DFT results

BEEF-vdW gives a germanium atom occupying an indium lattice site in SrMg5In2 (Immm) (1 of 6 replaced) a substitution energy of -0.45 eV. GGA-PBEsol gives Pa substituting for U in YUO4 (I41/amd) (1 in 4) (remark: doubtful) an electronic density of states near the Fermi level (within about 0.4 eV) of 0.692 states/eV per atom and a near-E_F spin polarization of 78.55 %. r²SCAN gives Cd substituting for Al in LaYAl2 (P4/mmm) (1 in 16) an a of 3.722 Å, a lattice constant c of 7.408 Å, an average distance from the dopant site to its 13 nearest neighbors of 3.396 Å and a change in average atomic volume of 0.724 %. r2SCAN+D3(BJ) predicts that a bromine atom occupying a sulfur lattice site (site 2 of 3) in In2S3 (Pbam) (1 of 24 replaced) (remark: doubtful) has a substitution energy of 0.73 eV. MS0 gives a sheet of InGa3Te2Se2 (Cm) (1 layer) a computed VBM–CBM gap of 1.04 eV. r²SCAN gives neutral selenium on the gold site in ordered K0.5Na0.5AuSe (Amm2) (calculated in a cell of 24 atoms) a computed largest spacing between adjacent energy levels near the Fermi level of 1.922 eV and a computed E_gap (HOMO-LUMO) of 0.000 eV. HSE predicts that Au9Cu2Ag (Cmmm) has a computed VBM–CBM gap of 0.00 eV. HSE gives the (11-20) surface of SnGeSiO6 (P312) (7.2 Å film) (remark: doubtful: the cells may differ in a second way, such as a distortion that only some of them made, so their differences needn't come from the stated change) a CBM depth below vacuum of 5.11 eV.